Simulation summary

[r²SCAN] monoclinic Co2Sn3 (C2/c): net moment = 0.00 μB per atom
[r²SCAN+rVV10] monoclinic Cs12(HF)(SH)6(SeH)4Te (Pm): net moment = 0.00 μB per atom
[r²SCAN+rVV10] rhombohedral RbLa7Sb4Te4 (R-3m): net moment = 0.00 μB per atom
[r²SCAN+rVV10] monoclinic TcIn15Al16Sb31Te (Cm) (remark: the magnetic order is undecided): net moment = 0.02 μB per atom
[r²SCAN] rhombohedral Lu3Hf2N4 (R-3m): net moment = 0.00 μB per atom
[r²SCAN] monoclinic Nb2GaSi3 (C2): net moment = 0.00 μB per atom
[r²SCAN] monoclinic GdZr7O15F (Cm) (remark: the magnetic order is undecided): net moment = 0.29 μB per atom
[r²SCAN] triclinic ScReRu2Si4 (P-1): net moment = 0.00 μB per atom